Simulation summary

Within HSE06-D3(BJ)//r2SCAN+rVV10, the etch step (*N)3SiF + Cl(g) → (*N)2SiClF + *N• (Cl• breaking the Si-N back bond, from the Si side) on amorphous Si₃N₄ terminated with 4.3 F atoms and 4.3 NH groups per nm² (initial bond lengths at the reacting Si: Si–F 1.58, Si–N 1.73, 1.77 and 1.80 Å, cleaved bond 1.80 Å, 1.16 nm² supercell) (remark: its edge-sharing tetrahedra may be unusually reactive; one patch of a glass that a learned potential made; one site of one small amorphous model; the surface is metastable, as it has a lower form) is found to have a calculated electronic gap of the thin slab model with surface-bound products, counting surface states of 2.00 eV.
NH₃-mediated Si–N bond hydrolysis in Si(CH₃)₃–NHSiH₃ (SiCN cluster model) in water (3 extra explicit H2O, [etchant] = 1 M, associative pathway) was studied in ωB97M-V/C-PCM//B3LYP-D4 (remark: this method missed its lab check; ωB97M-V's Si-N barriers are far below those from measured etch rates), where its free energy of activation ΔG_act (25 °C, max. rise from reactants or any prior minimum) equals 127.2 kJ/mol and its decadic logarithm of the Eyring–Polanyi rate per bond in s⁻¹ at 25 °C with etchant at 1 mol dm⁻³ equals -9.5.
A Si atom (bonded to 3 O at 1.63 to 1.65 Å and 1 Si at 2.41 Å; 1.5 Å from the defect's centre; 3.0 Å into the amorphous SiO2 from the electrode's outer plane) at an O vacancy (3.9 Å into the amorphous SiO2 from the electrode's outer plane) in a stack of TaN(001)/a-SiO₂/TaN(001) stack with 4.0 extra O atoms per nm² was studied in r2SCAN ΔSCF (remark: atoms' shifts narrowly missed their lab check; one small model of the interface; the frozen core made Si's shifts 12% too large in test molecules), where its Si 2p binding energy shift with respect to the same atom without the defect equals -0.41 eV.
A Mo atom (in Cl4Mo; bonded to 4 Cl, and to 2 Ir of the surface) of the adsorbed product of the step MoCl5 → MoCl4* + Cl* on clean (111) surface of iridium (adsorption density 0.98 nm⁻²) was studied in RPBE ΔSCF on r2SCAN+rVV10 geometries (remark: not checked against measurements; the product may have lower forms; about the mean of a spin-split line; less sure for a transition metal in a compound), where its vacuum-referenced Mo 3d5/2 binding-energy shift from Mo bonded to 6 C in gas-phase molybdenum hexacarbonyl (using the adsorbate-free surface's work function) equals -0.64 eV.
A surface Ni atom (bonded to 9 Ni, and to Cl of the adsorbate; level with the adsorbate-free surface's top heavy atom; one of 3 alike) beside reacted MoO2Cl2 (split into ClMoO2 (on Ni) and Cl (on Ni)) on clean (111) surface of nickel (adsorption density 1.20 nm⁻²) was studied in r2SCAN on r2SCAN+rVV10 geometries (remark: other products may be lower), where its ground-state partial charge on Ni from Bader analysis equals 0.12 e, its final-state partial charge on Ni from Bader analysis, including the charge of the core hole equals 0.25 e, its ground-state μ_spin(Ni) equals 0.75 μ_B, its spin moment on the nickel atom in the core-hole final state equals -0.04 μ_B and its spread of initial-state Ni 2p3/2 binding-energy shifts over like sites (maximum minus minimum) equals 0.07 eV.
Within transition-state theory on HSE06-D3(BJ) on r2SCAN+rVV10 geometries, one Si atom on freestanding O-doped porous graphene (one C₆ ring removed, O substituting for the 6 rim atoms) (remark: not checked against measurements; bonds of the sheet break open; assumes that the spin changes freely; rough, by a factor of ten or more; no tunnelling) is found to have a log10 of the rate constant in s⁻¹ for crossing the barrier through the sheet from the landing site at 25 °C of -34.8 and a log10 of the rate constant in s⁻¹ for crossing the barrier through the sheet from the landing site at 400 °C of -8.1.
Within PBEsol on r2SCAN geometries, a silver substitutional on nitrogen in N2 Ta1 Ti1 (I4_1/amd) (alloy with ordered site occupancies) (remark: not checked against measurements) is found to have an E_sol(Ag) vs. bulk Ag and N₂ of 8.28 eV.
The etch step Cl2(g) → Cl (on a further Ge) + Cl (on a further Si), with the surface's Ge-Si parted (the first reaction of Cl2 near the Si-Ge dimer bond of (*GeH)(*Si)2SiH) on Si0.5Ge0.5(100)-(2×1), with one H on each dimer atom (at a site with one Si that starts bonded to H at 1.49, Si at 2.35, Si at 2.36 and Ge at 2.46 Å, 1.22 nm² cell) was studied in r2SCAN+rVV10 (remark: its k-points omit Γ, so the gap may be too wide; one random arrangement of the alloy), where its calculated electronic gap of the starting thin slab model, counting surface states equals 1.68 eV, its calculated thin-slab band gap including surface states at the transition state equals 0.87 eV and its calculated electronic gap of the thin slab model with surface-bound products, counting surface states equals 1.69 eV.
Within RPBE//rev-vdW-DF2, the HfF₄/N₂H₄ process 3 HfF₄ (gas) + 6 N₂H₄ (gas) -> Hf₃N₄ (solid) + 2 N₂ (gas) + 4 NH₃ (gas) + 12 HF (gas) (remark: this method missed its lab check, putting depositions too far uphill) is found to have a reaction energy without zero-point or thermal corrections of 4.58 eV, a Δ_rG at 200 °C, p_i = 1 bar for every gas of -1.51 eV, a Δ_rG at 300 °C, p_i = 1 bar for every gas of -2.61 eV and a Δ_rG at 400 °C, p_i = 1 bar for every gas of -3.72 eV.
Within HSE06 on r2SCAN geometries, an O atom (bonded to 2 Ga and 1 Zn; 3.38 Å from the defect) at interstitial H (charge -1; as H on metal; nearest metals Zn at 1.7 Å, Ga at 1.7 Å, Zn at 2.6 Å, Ga at 3.2 Å and In at 3.3 Å) in amorphous phase of In-Ga-Zn-O with 1:1:2 cation stoichiometry (remark: such values missed their lab check; a learned potential made the glass; usually not the lowest form at this charge; includes a lasting rearrangement of the glass) is found to have a ¹⁷O quadrupolar coupling constant C_Q of 4.00 MHz.
Within harmonic transition-state theory on optB88-vdW//rev-vdW-DF2, the surface reaction RhCl₃* → RhCl₂* + Cl* over MnP-structured RhSi(011), Si-terminated, axes b < a < c, with a preadsorbed H density of 15.2 per nm² (in-plane cell area 1.58 nm²) (remark: the same calculation in rev-vdW-DF2 missed its lab check on clean surfaces' barriers; the saddle has no imaginary mode on a rigid slab; may be too fast, as any rise to the separated fragments isn't counted) is found to have a log10 of the reactive sticking probability at 300 °C, assuming no blocking by the layer of 0.0.
Within r2SCAN+rVV10, free-standing GeO₂ in the rutile structure (P42/mnm, (101) slab, thickness = 6 cation layers) (2×1 surface cell, 46 Å², top and bottom faces each with 2 substitutions of 2 F for one O) (remark: not checked against measurements) is found to have a layer-averaged bond length for cation layer 1 (layer 1 outermost, both faces averaged) of 1.842 Å, a layer-averaged bond length for cation layer 2 (layer 1 outermost, both faces averaged) of 1.889 Å and a layer-averaged bond length for cation layer 3 (layer 1 outermost, both faces averaged) of 1.888 Å.
Within r2SCAN meta-GGA, an O atom (bonded to 2 In and 1 Ga; 3.82 Å from the defect) at an O vacancy holding two H (charge +2; as one H on metal and a hydroxyl; the missing O was bonded to 2 In and 2 Ga; nearest metals Ga at 2.0 Å, In at 2.3 Å, Ga at 2.3 Å, In at 3.0 Å and In at 3.3 Å) in amorphous In-Ga oxide (In:Ga = 1:1) (remark: not checked against measurements; a learned potential made the glass; without the cell's charged background, about 0.2 eV higher per unit of positive charge; with the core hole its sign may differ) is found to have an initial-state O 1s core-level shift (CLS) from the mean O binding energy in the defect-free film of 0.30 eV and a change in the atom's initial-state O 1s binding energy on introducing the defect of 0.05 eV.
N on O's site next to interstitial H in α-quartz SiO2 (P3221) (net spin 1 μB at charge +1 and 0 μB at charge 0) was studied in HSE06 hybrid DFT (remark: such energies were too low in their lab check), where its photon energy of vertical emission on electron capture at charge +1, if radiative equals 5.20 eV and its vertical photoionization energy for hole emission from charge state +1 equals 2.62 eV.
Within B2GP-PLYP-D3(BJ)//ωB97X-D3(BJ), the gas-phase dissociative ionization e⁻ + Hf(OMe)3(OSiMe3) → Hf(OMe)3⁺ + OSiMe3 + 2 e⁻ (remark: not checked against measurements) is found to have a thermodynamic threshold (T = 0 K) of 12.01 eV.
Within harmonic transition-state theory on r2SCAN+rVV10//rev-vdW-DF2, the reaction Rh(EtCp)(cod)* + O* → Rh(cod)* + cyclo[C(CH2CH3)CH(O)CHCHCH]* on Rh(100) (cod: 1,5-cyclooctadiene) (remark: the same calculation in rev-vdW-DF2 missed its lab check on barriers; only an estimate, as no saddle converged) is found to have a common logarithm of the rate constant of the back reaction in s⁻¹ per site, at 300 °C and unit coverages of -8.8.
Within LC-ωPBE-D3(BJ)/SMD//B3LYP-D4, hydrolysis of the Si–N bond in the silicon nitride cluster model SiF₃-N(SiH₃)₂ by water in aqueous solution (1 M etchant, no further explicit water, associative pathway, an alternative to the lowest one found) (remark: this method missed its lab check; ωB97M-V's Si-N barriers are far below those from measured etch rates) is found to have a free energy of activation ΔG_act (25 °C, max. rise from reactants or any prior minimum) of 110.2 kJ/mol.
the gas-phase dissociative electron attachment e⁻ + AsH2(NiPr2) → AsH2⁻ + NiPr2 was studied in B2GP-PLYP-D3(BJ)//ωB97X-D3(BJ) (remark: not checked against measurements), where its thermodynamic threshold (T = 0 K) equals 1.06 eV.
Within r2SCAN meta-GGA, an O atom (bonded to 2 Ga and 2 Zn; 3.99 Å from the defect) at interstitial H (charge +1; as a hydroxyl; nearest metals Ga at 2.4 Å, Ga at 2.5 Å, Ga at 2.9 Å, Ga at 3.0 Å and Ga at 3.0 Å) in amorphous Ga-Zn oxide (Ga:Zn = 5:1) (remark: such values missed their lab check; a learned potential made the glass; the sign means little, as η is near 1) is found to have a ¹⁷O quadrupolar coupling constant C_Q of -1.79 MHz and an electric-field-gradient (EFG) asymmetry η of 0.93.
The recoil ejection of Zn from the surface of bare wz-ZnO(101̄0) (one run with a 9.671 eV kick on the Zn atom 0.34 Å under the highest atom, 3-fold Zn-O bonded to the surface, 25° from the outward normal at a random open azimuth, 1.34 nm² surface cell at 0 K) was studied in r2SCAN molecular dynamics, where its E_⊥(Zn) at t = 11.55 fs equals 7.31 eV, its E_⊥(Zn) at t = 22.68 fs equals 5.74 eV, its E_⊥(Zn) at t = 35.76 fs equals 3.81 eV, its E_⊥(Zn) at t = 51.78 fs equals 2.49 eV, its E_⊥(Zn) at t = 72.76 fs equals 1.36 eV and its E_⊥(Zn) at t = 102.76 fs equals 0.71 eV.
Within ωB97X-D3(BJ), the transition state of the gas-phase ligand exchange Ru(MeCp)2 + Al(CH3)3 → Ru(MeCp)(CH3) + Al(MeCp)(CH3)2 (singlet PES, step 1/2) is found to have a Ru-C internuclear distance for the bond broken in going from reactants to products of 2.15 Å, a Mayer bond index of the Ru-C bond that the reaction cleaves of 1.48, an Al-C internuclear distance for the bond broken in going from reactants to products of 2.00 Å, a Mayer bond index of the Al-C bond that the reaction cleaves of 0.89, a r(Ru–C) for the bond made in the reaction of 2.64 Å and a Mayer bond order (MBO) of the Ru–C bond created during the reaction of 0.22.
The Y-La pair (Y_{Al}–La_{Al}) in sapphire (aluminum(III) oxide) (charge +2, spin 1, about C1 symmetry, nucleus: Y with 9 O at 2.03 to 2.83 Å, part of the defect, 6.12 Å from the atom with the most spin) was studied in DD-PBE0 on HSE06 geometries (remark: the isotropic part lacks core polarization), where its ⁸⁹Y isotropic hyperfine coupling constant equals 3.79 MHz and its Y-89 axial HFCC b (A∥ = a_iso + 2b) equals -0.17 MHz.
A freestanding 0.63-nm-diameter nanowire oriented along the [110] direction of tetragonal Al₃Os₂ (I4/mmm) (10 atoms per unit cell, composition Al₆Os₄, T = 300 K, transport along the wire axis) was studied in PBEsol + non-self-consistent spin-orbit coupling on rescaled r2SCAN geometries (remark: not checked against measurements; functionals differ widely on its moments; very sensitive to the Fermi level), where its Sharvin conductance equals 2.37 G₀, its ballistic Landauer conductance per cross-sectional area G/A equals 0.591 ×10¹⁵ S/m², its ballistic conductance per unit area normalised by its bulk value equals 1.07 and its CRTA conductivity divided by the bulk value at identical τ equals 0.826.
Within r2SCAN+rVV10 on r2SCAN geometries, the recoil ejection of Ge from the surface of Ge(111), with one H on each top Ge atom (kick along the outward normal to the Ge atom, which has 4 Ge-Ge bonds to the surface and lies 2.34 Å below the highest atom, 1.25 nm² cell at 0 K) (remark: the same calculation in r2SCAN missed its lab check on differences between elements' cohesive energies) is found to have an energy to remove a neutral Ge atom to infinity without relaxation of 7.90 eV.
Within r2SCAN meta-GGA, Ge_Si near the a-SiO₂/a-InGaZnO₄ interface (within a-SiO₂, 0.2 Å beyond interface 2, first shell of 4 O) (remark: one site in one model; shallow levels aren't counted) is found to have an only stable charge state within the gap of amorphous InGaZnO₄ of 0.00 e.
Within DFT (PBEsol), Mn substituting for Si at the coincidence interface of Si-terminated NiSi2(111) with Ti-terminated TiN(111) (one solute atom per 0.88 nm², matched at 7:12 surface cells, rotated by 10.9°, TiN strained by -2.8% and -2.8%) (remark: the same calculation in r2SCAN missed its lab check; an idealized interface, with no sites tried inside the TiN; the conductor would break within itself first) is found to have a ΔW_sep per solute atom (Rice-Wang), solute on the NiSi₂ fracture surface, negative for embrittlement of 0.52 eV.
Interstitial Au at the perfect 60° dislocation in cubic elemental silicon (Fd3̄m) (Burgers vector 1/2⟨110⟩, line along ⟨110⟩, glide plane (111), core structure: glide set, with a 5/7 ring and its core atoms paired along the line, one defect per 15.4 Å of line) was studied in HSE06 on r2SCAN geometries (remark: the same calculation in r2SCAN missed its lab check), where its defect–dislocation interaction energy, attraction counted as positive, Fermi energy 0.23 eV above the valence band edge equals 1.88 eV and its defect–dislocation interaction energy, attraction counted as positive, Fermi energy 0.73 eV above the valence band edge equals 2.14 eV.
An Al atom (bonded to 4 O at 1.76 to 2.04 Å and 1 N at 1.85 Å; bonded to the added N; 2.6 Å into the amorphous Al2O3 from the electrode's outer plane) at N on O's site (1.0 Å outside the electrode's outer plane) in a stack of amorphous Al₂O₃ sandwiched between Mo(110) electrodes with 6.2 additional O atoms/nm² was studied in r2SCAN meta-GGA (remark: one small model of the interface; the stack has a lower, rebuilt form; includes a wider rearrangement of the stack; atoms move off their sites), where its Bader partial charge q of aluminum (ground state) equals 2.58 e and its electron gain Δn at the core-hole site (bands within ~1 eV of E_F) equals 0.03.
Within r2SCAN molecular dynamics, the recoil ejection of W from the surface of pristine W(110) after an uptake of 7.1 H atoms nm⁻² (out-of-plane outward kick to W, surface bonds 10 W-W and 3 W-H, 1.07 Å below the highest atom, 0.85 nm² cell, T 0 K) (remark: this method missed its lab check on differences between elements' cohesive energies; the free atom's calculated spin isn't the real one's; it probably has to squeeze past another atom) is found to have a threshold recoil energy of 10.9 eV and a threshold recoil energy normalized to the frozen-atom removal energy of 1.07.
one Co atom adsorbed on the Cu(110) slab with an applied equibiaxial tensile strain of 1.5% was studied in r2SCAN+rVV10 (remark: this method missed its lab check on metal adatoms; one such structure, met by chance), where its adsorption energy referenced to the free atom, for the incorporated or reconstructed state equals -3.861 eV.
the reaction H2* → 2 H* on Mo(110) precovered with 1.7 PhMe per nm² (in-plane cell area 1.75 nm²) was studied in optB88-vdW//rev-vdW-DF2 (remark: the same calculation in rev-vdW-DF2 missed its lab check on clean surfaces' barriers; the search may have missed a lower arrangement of the layer), where its E_a from the adsorbed reactant equals 0.04 eV, its reverse barrier referenced to the products adsorbed separately equals 1.11 eV and its transition-state level on the energy profile, with the gas-phase reactant as zero equals -0.26 eV.
A Zn atom (bonded to 5 O; to 4 O without the defect; 3.67 Å from the defect) at interstitial H (charge -1; as a hydroxyl; nearest metals Zn at 2.5 Å, Zn at 2.5 Å, Zn at 2.5 Å, Zn at 2.6 Å and Zn at 3.1 Å) in amorphous In-Zn oxide (In:Zn = 1:5) was studied in r2SCAN meta-GGA (remark: not checked against measurements; a learned potential made the glass; it may ionize in a larger cell; metals trap two of the electrons, and in HSE06 such forms are almost never as stable as charge +1; without the cell's charged background, about 0.2 eV higher per unit of positive charge; with the core hole its sign may differ), where its initial-state Zn 1s core-level shift (CLS) from the mean Zn binding energy in the defect-free film equals 0.06 eV and its change in the atom's initial-state Zn 1s binding energy on introducing the defect equals 0.12 eV.